Computed values

Calculations on Si: silicon with 2 B and 1 F added, and 1 Si removed, in charge state −1, structure a1487e with PBEsol yield an energy from the start of -1.48 eV.